First-principles data

We ran r2SCAN on r2SCAN+rVV10 geometries on an F atom (bonded to 2 Hf of the surface) of reacted F2 (split into 2 × F (on Hf)) on fluorinated m-HfO₂(1̄11) slab with 18.3 F atoms per nm² of surface (adsorption density 0.76 nm⁻²) (remark: the surface is metastable, as it has a lower form; other products may be lower) and found that its net Bader charge of the fluorine atom in the ground state is -0.72 e, its Bader charge of F with the core hole (hole charge included) is 0.00 e and its number of electrons gained by the adsorbate on core-hole formation from Bader analysis, which overestimates the charge transfer is 0.30.

When bis(ethylbenzene)molybdenum adsorbed on AlN(0001) with 3/4 ML NH₂ and 1/4 ML NH₃ on the top-layer Al atoms (slab cell with a surface area of 1.00 nm²) is calculated with optB88-vdW//r2SCAN+rVV10 (remark: not checked against measurements; a structure isn't fully relaxed; the polar slab has an unscreened field), the molecular adsorption energy (negative if bound) is -1.15 eV.

When an N atom (bonded to 2 C and Ta, and to Ru of the surface; one of 3 alike) of intact adsorbed Ta(NMe2)5 on clean Ru(0001) (adsorption density 0.99 nm⁻²) is calculated with RPBE ΔSCF on r2SCAN+rVV10 geometries (remark: not checked against measurements; at best metastable, as a reacted form is lower), the core-level N 1s binding-energy shift (relative to N bonded to 2 C and Ta in gaseous Ta(NMe2)5, 1.45, 1.45 and 2.04 Å from its heavy neighbours, after adding the adsorbate-free surface's work function) is 0.48 eV.

When Sb-doped tetragonal (P42/nmc) Hf₀.₅Zr₀.₅O₂ with Sb on 12.5% of cation sites and compensating vacancies on 3.12% of O sites (σ = 0, single SQS configuration, Hf₁₄Zr₁₄Sb₄O₆₂) is calculated with HSE06 on r2SCAN+rVV10 geometries (remark: not checked against measurements; the tetragonal cell is distorted, and is tetragonal only on average), the highest occupied level relative to that of the polar Pca2_1 phase, aligned at the anions is -0.03 eV and the CBO with respect to the polar Pca21 phase, aligned at the anions is 0.38 eV.

We ran LAK on r2SCAN geometries on an O atom (bonded to 2 In, 1 Ga and 1 Zn; 3.94 Å from the defect) at an O vacancy holding one H (charge -1; as H on metal; the missing O was bonded to 2 In and 1 Ga; nearest metals Ga at 2.0 Å, In at 2.6 Å, In at 2.9 Å, Ga at 2.9 Å and Zn at 3.3 Å) in low-density a-InGaZnO₄ model with ρ = 5.53 g·cm⁻³ (remark: such values missed their lab check; a learned potential made the glass; metals trap two of the electrons, and in HSE06 such forms are almost never as stable as charge +1) and found that its C_Q (e²qQ/h) of ¹⁷O is 2.14 MHz.

We ran DD-RSH-CAM on chromium incorporated on the aluminum sublattice in rhombohedral AlF₃ (remark: this method missed its lab check on levels) and found that its zero-phonon line energy E_ZPL for capture of a hole by the defect with charge -1 is 11.09 eV, its Franck–Condon shift for hole capture at charge -1 is 2.23 eV, its avg. phonon energy (h⁺ capture at q = -1) is 76 meV, its lower limit on the Huang–Rhys factor for hole capture by a center of charge -1 is 29.3, its classical nonradiative hole-trapping barrier (defect charge -1 before capture) is 8.79 eV and its luminescence peak if a centre of charge -1 captures a hole radiatively is 8.86 eV.

When an N dangling bond (backed by two Si) near the interface of Si₃N₄ on Si(001) (0.1 Å into the amorphous Si3N4 from interface 1, total charge +1, reaction: N-H → bare N + H in a nearby bond) is calculated with HISS + transition-state theory with a kT/h prefactor (remark: one path at one site in one model; a carrier stays in the bands, so the reacting atoms have another charge; not checked against measurements), the log10 of the zero-point-energy-corrected forward reaction frequency in Hz (s⁻¹) at 125 °C is -19.9, the log10 of the zero-point-energy-corrected forward reaction frequency in Hz (s⁻¹) at 400 °C is -6.3, the log10 of the ZPE-corrected reverse rate constant in s⁻¹ at 125 °C is 1.7 and the log10 of the ZPE-corrected reverse rate constant in s⁻¹ at 400 °C is 6.5.

When polar o-ZrO₂ with 6.25% of the cations replaced by Gd and 1.56% of the O sites left vacant as compensation ((111) thin film, in-plane biaxial strain 0%, one Zr₃₀Gd₂O₆₃ quasirandom supercell, homogeneous ferroelectric switching along the Pbcm path in which O²⁻ penetrates the cation planes) is calculated with r2SCAN+rVV10 (remark: not checked against measurements), the ΔEsw (switching barrier) is 147.1 meV per formula unit, the ΔE between final and initial polarization states, E_final − E_initial, with dopants kept on their original sites is 16.5 meV per formula unit, the c-axis spontaneous polarization, half the polarization change on switching is 67.5 μC cm⁻² and the spontaneous polarization in the film thickness direction is 39.2 μC cm⁻².